Calculations on monoclinic AlCu4PtCo (Pm, monoclinic) with LDA yield a calculated band gap of 0.0 eV.